First-principles data

Q: What does PBEsol give for the solute W on the (111) surface of Cu [Fm-3m] (unreconstructed, with the B step (close-packed, with a triangular microfacet), on the vicinal (332) surface with terraces 11.7 Å wide, one W per 7.6 Å of step, with W in place of a top-layer Cu atom at the step's foot) (remark: converged only to about 0.04 eV)?
A: The change in work function (Φ − Φ_clean) is 0.15 eV.

Q: What does PBEsol give for the Mo impurity on the (0001) surface of Ru [P63/mmc, #194] (unreconstructed, with the B step (close-packed, with a triangular microfacet), on the vicinal (01-19) surface with terraces 10.5 Å wide on average, between A and B steps in turn, one Mo per 8.1 Å of step, with Mo in place of a step-edge Ru atom) (remark: converged only to about 0.04 eV)?
A: The change in work function (Φ − Φ_clean) is -0.04 eV.

Task: estimate the PBEsol result for the Si impurity on the (110) surface of Mo [Im-3m, #229] (unreconstructed, with the step along [1-11], on the vicinal (5 4 -1) surface with terraces 11.5 Å wide, one Si per 8.1 Å of step, with Si in place of a step-edge Mo atom) (remark: converged only to about 0.04 eV).
Answer: change in work function (Φ − Φ_clean) -0.01 eV